First-principles data

At the DFT (r2SCAN) level, orthorhombic NiZn5 (Amm2) shows a unit-cell parameter a of 4.202 Å, a b of 8.056 Å, a cell parameter along the c axis of 4.623 Å, a density of 8.184 g cm⁻³, a mean NN distance of 2.593 Å and a mean Ni–neighbor distance (12 nearest neighbors) of 2.628 Å.
According to DFT (r2SCAN), the (11-20) surface of TlMnSbI6 (P312) (7.5 Å film) has a net magnetization of 0.56 μB/atom.
At the PET-OMat-S (machine-learned potential) level, monoclinic Cr3MoB4 (Cm) shows a B_0 of 271 GPa.
According to rMS-RPBEl, orthorhombic K2AgAuC4 (Pmmm) (remark: doubtful) has a hole eff. mass (directional harmonic avg.) of 0.721 m_e.